{"formula": "SrTiO3 (perovskite, 8 f.u. cell, 4 Ca in place of Sr)", "case": "one quasi-random cell, (001) film at +3% biaxial strain, space group Pm, pseudocubic axes a ≤ b", "xc": "PBEsol", "remark": "the same calculation in r2SCAN+rVV10 missed its lab check; the perovskite cell's tilts and polarity may come from its cation order; for one orientation of the dopants; the cell is polar, so this may be a frozen ferroelectric's response; r2SCAN+rVV10 missed a lab check of how strain shifts anatase's soft mode; omits the quantum motion that keeps real SrTiO3 non-polar", "soft-mode frequency along a [cm-1]": 156, "soft-mode frequency along b [cm-1]": 71, "soft-mode frequency along c [cm-1]": 106, "soft-mode share of the ionic permittivity along a": 0.14, "soft-mode share of the ionic permittivity along b": 0.30, "soft-mode share of the ionic permittivity along c": 0.12}
{"formula": "TiO2 (anatase, 8 f.u. cell, 1 Zr in place of Ti)", "case": "stress-free, space group P-42m, the ideal anatase cell's axes a ≤ b", "xc": "PBEsol", "remark": "the same calculation in r2SCAN+rVV10 missed its lab check", "soft-mode frequency along a [cm-1]": 88, "soft-mode frequency along b [cm-1]": 88, "soft-mode frequency along c [cm-1]": 295, "soft-mode share of the ionic permittivity along a": 0.36, "soft-mode share of the ionic permittivity along b": 0.36, "soft-mode share of the ionic permittivity along c": 0.46}
{"formula": "rutile TiO2 with 2 Y for Ti and 1 O vacancy in 8 formula units", "case": "lowest arrangement found, (110) film at -2% biaxial strain, space group Cm, the ideal rutile cell's axes a ≤ b", "xc": "PBEsol", "remark": "the same calculation in r2SCAN+rVV10 missed its lab check; for one orientation of the dopants; the cell is polar, so this may be a frozen ferroelectric's response; its symmetry isn't settled; r2SCAN+rVV10 missed a lab check of how strain shifts anatase's soft mode; undoped rutile TiO2 comes out much too soft", "soft-mode frequency along a [cm-1]": 45, "soft-mode frequency along b [cm-1]": 259, "soft-mode frequency along c [cm-1]": -4, "soft-mode share of the ionic permittivity along a": 0.30, "soft-mode share of the ionic permittivity along b": 0.21, "soft-mode share of the ionic permittivity along c": 0.62}
{"formula": "perovskite SrHfO3 with 1 Al for Hf and 1 interstitial H in 8 formula units", "case": "lowest arrangement found, stress-free, space group P1, pseudocubic axes a ≤ b ≤ c", "xc": "r²SCAN+rVV10", "remark": "this method missed its lab check", "soft-mode frequency along a [cm-1]": 264, "soft-mode frequency along b [cm-1]": 70, "soft-mode frequency along c [cm-1]": 70, "soft-mode share of the ionic permittivity along a": 0.10, "soft-mode share of the ionic permittivity along b": 0.10, "soft-mode share of the ionic permittivity along c": 0.08}
{"formula": "perovskite CaTiO3", "case": "(110) film at 0% biaxial strain, space group P-1, pseudocubic axes a ≤ b", "xc": "PBEsol", "remark": "the same calculation in r2SCAN+rVV10 missed its lab check; r2SCAN+rVV10 missed a lab check of how strain shifts anatase's soft mode", "soft-mode frequency along a [cm-1]": 56, "soft-mode frequency along b [cm-1]": 29, "soft-mode frequency along c [cm-1]": 29, "soft-mode share of the ionic permittivity along a": 0.67, "soft-mode share of the ionic permittivity along b": 0.91, "soft-mode share of the ionic permittivity along c": 0.66}
{"formula": "anatase TiO2:Ga,P (1 Ga and 1 P at Ti sites, 16-formula-unit cell)", "case": "lowest arrangement found, stress-free, space group P1, the ideal anatase cell's axes a ≤ b", "xc": "PBEsol", "remark": "the same calculation in r2SCAN+rVV10 missed its lab check; the cell is polar, so this may be a frozen ferroelectric's response", "soft-mode frequency along a [cm-1]": 247, "soft-mode frequency along b [cm-1]": 147, "soft-mode frequency along c [cm-1]": 299, "soft-mode share of the ionic permittivity along a": 0.17, "soft-mode share of the ionic permittivity along b": 0.11, "soft-mode share of the ionic permittivity along c": 0.10}
{"formula": "SrTiO3 (perovskite)", "case": "(111) film at +0.5% biaxial strain, space group Cc, pseudocubic axes a ≤ b ≤ c", "xc": "PBEsol", "remark": "the same calculation in r2SCAN+rVV10 missed its lab check; functionals disagree on how polar it is; the cell is polar, so this may be a frozen ferroelectric's response; its symmetry isn't settled; r2SCAN+rVV10 missed a lab check of how strain shifts anatase's soft mode; omits the quantum motion that keeps real SrTiO3 non-polar", "soft-mode frequency along a [cm-1]": 106, "soft-mode frequency along b [cm-1]": 25, "soft-mode frequency along c [cm-1]": 25, "soft-mode share of the ionic permittivity along a": 0.18, "soft-mode share of the ionic permittivity along b": 0.43, "soft-mode share of the ionic permittivity along c": 0.43}
{"formula": "TiO2 (anatase, 8 f.u. cell, 5 Hf in place of Ti)", "case": "one quasi-random cell, stress-free, space group P2, the ideal anatase cell's axes a ≤ b", "xc": "r²SCAN+rVV10", "remark": "this method missed its lab check", "soft-mode frequency along a [cm-1]": 251, "soft-mode frequency along b [cm-1]": 251, "soft-mode frequency along c [cm-1]": 309, "soft-mode share of the ionic permittivity along a": 0.14, "soft-mode share of the ionic permittivity along b": 0.14, "soft-mode share of the ionic permittivity along c": 0.46}